Calculated properties

At the r2SCAN meta-GGA level, the Mo-terminated A15 Mo3Si(001) / 7 F atoms per nm² / Mo2Si-terminated A15 Mo3Si(001) junction (listed from the bottom up, close-packed rows parallel) (remark: this method missed its lab check; an idealized interface; a lower structure may exist) shows a minimum work of separation of 2.24 J/m^2.